First-principles data

MoS2–WS2 alloy (30% WS2) doped with Nb to 10^20.7 cm⁻³, grown at 1100 °C, anion share 1 and a hydrogen partial pressure of 10^−4 bar, with a post-growth anneal at 675 °C | VASP (PBEsol) (remark: hydrogen from H2 or its compound with the anion, whichever gives it the lower chemical potential) | log10 of the holes per cm³: 20.70 | acceptor level: 0.102 eV | log10 of the solubility per cm³: 20.88 | supersaturation: -0.144 eV